## fcc cobalt, (1 1 0) facet, 7.5 Å film
DFT-PBE results
average nearest-neighbor distance: 2.375 angstrom
film thickness measured between the outermost atomic centers: 5.957 angstrom
shortest interatomic contact: 2.362 angstrom